HSE06 hybrid DFT predicts that the tantalum-yttrium pair (Ta_{Zr}–Y_{Zr}) in monoclinic zirconia (charge -1, spin 1/2, about C1 symmetry, nucleus: Zr with 7 O at 2.01 to 2.31 Å, 3.93 Å from the atom with the most spin) (remark: not checked against measurements) has a quadrupole interaction constant eQV_zz/h for zirconium-91 of -28.1 MHz and an EFG asymmetry parameter η of 0.43.